{"formula": "rhombohedral Zn3MoO6", "sg": "R3", "xc": "OFR2", "calculated electronic band gap [eV]": 1.77}